First-principles data

Compound, Symmetry, Method, Result
MgZrZn2, No. 38, HSEsol, calculated energy gap 0.0 eV
AlPO3Se, No. 1, DFT-r2SCAN, minimum optical phonon frequency ω_min at the Γ point (imaginary modes negative) 71.08 cm^-1; mean electronic dielectric constant ε∞ 2.861; directionally averaged long-wavelength refractive index 1.691
CaLa2SnO6, No. 146, DFT (LDA), hole effective mass (harmonic mean over directions) 1.417 m0
InAl3P2As2, No. 35, DFT-HSE06, calculated energy gap 2.0 eV